According to transition-state theory on rev-vdW-DF2//r2SCAN+rVV10, HfCl4 adsorbed on alpha-cristobalite SiO2(101) with 4.9 surface NH2 sites/nm² (1.63 nm² cell) (remark: not checked against measurements; the slab has a lower form; the surface is metastable, as it has a lower form) has a molecular desorption activation energy from the local Arrhenius slope at 250 °C of 1.31 eV, a common logarithm of k_des in s⁻¹ for the molecularly adsorbed species leaving intact at 150 °C of 1.9, a common logarithm of k_des in s⁻¹ for the molecularly adsorbed species leaving intact at 250 °C of 5.0, a common logarithm of k_des in s⁻¹ for the molecularly adsorbed species leaving intact at 350 °C of 7.0 and a common logarithm of k_des in s⁻¹ for the molecularly adsorbed species leaving intact at 450 °C of 8.4. At the transition-state theory on HSE06-D3(BJ)//r2SCAN+rVV10 level, MoO2Cl2 adsorbed on a full inhibitor layer of bis(dimethylamino)dimethylsilane (bound by SiMe2(NMe2)2 + H* → SiC4H12N* + C2H7N; 1.8 per nm²), less one molecule per cell, on amorphous Al2O3 with 7.2 OH per nm² (1.11 nm² cell) (remark: not checked against measurements; one patch of a glass that a learned potential made; the slab has a lower form; with estimated vibrations) shows a molecular desorption activation energy from the local Arrhenius slope at 400 °C of 1.52 eV, a common logarithm of k_des in s⁻¹ for the molecularly adsorbed species leaving intact at 250 °C of 3.1, a common logarithm of k_des in s⁻¹ for the molecularly adsorbed species leaving intact at 400 °C of 6.4 and a common logarithm of k_des in s⁻¹ for the molecularly adsorbed species leaving intact at 550 °C of 8.4. According to transition-state theory on r2SCAN+rVV10, (ethylcyclopentadienyl)(pyrrolyl)ruthenium adsorbed on a full inhibitor layer of aniline (bound by aniline → C6H6N* + ½ H2; 1.9 per nm²) on bare Ru(0001) (1.57 nm² cell) (remark: not checked against measurements; the inhibitors move aside, over an unknown barrier; with estimated vibrations) has a molecular desorption activation energy from the local Arrhenius slope at 250 °C of 1.89 eV, a lg(A/s⁻¹) for desorption of the undissociated molecule, T = 250 °C of 18.4, a common logarithm of k_des in s⁻¹ for the molecularly adsorbed species leaving intact at 150 °C of -4.2, a common logarithm of k_des in s⁻¹ for the molecularly adsorbed species leaving intact at 250 °C of 0.2 and a common logarithm of k_des in s⁻¹ for the molecularly adsorbed species leaving intact at 350 °C of 3.1. At the transition-state theory on optB88-vdW//r2SCAN+rVV10 level, (cyclopentadienyl)tris(dimethylamido)hafnium adsorbed on a full inhibitor layer of benzotriazole (bound by benzotriazole → C6H5N3*; 2.0 per nm²), less one molecule per cell, on bare W(110) (1.48 nm² cell) (remark: not checked against measurements; with estimated vibrations) shows a molecular desorption activation energy from the local Arrhenius slope at 250 °C of 2.08 eV, a common logarithm of k_des in s⁻¹ for the molecularly adsorbed species leaving intact at 150 °C of -0.7, a common logarithm of k_des in s⁻¹ for the molecularly adsorbed species leaving intact at 250 °C of 4.0 and a common logarithm of k_des in s⁻¹ for the molecularly adsorbed species leaving intact at 350 °C of 7.2. According to transition-state theory on rev-vdW-DF2//r2SCAN+rVV10, (cyclopentadienyl)tris(dimethylamido)hafnium adsorbed on a full inhibitor layer of butylamine (bound by BuNH2 → C4H11N*; 1.7 per nm²) on NH2/NH-terminated amorphous Si3N4 (4.3 NH2/nm², 4.3 NH/nm²) (1.16 nm² cell) (remark: not checked against measurements; one patch of a glass that a learned potential made; the slab has a lower form; with estimated vibrations) has a molecular desorption activation energy from the local Arrhenius slope at 250 °C of 0.83 eV, a common logarithm of k_des in s⁻¹ for the molecularly adsorbed species leaving intact at 150 °C of 9.2, a common logarithm of k_des in s⁻¹ for the molecularly adsorbed species leaving intact at 250 °C of 11.1 and a common logarithm of k_des in s⁻¹ for the molecularly adsorbed species leaving intact at 350 °C of 12.4.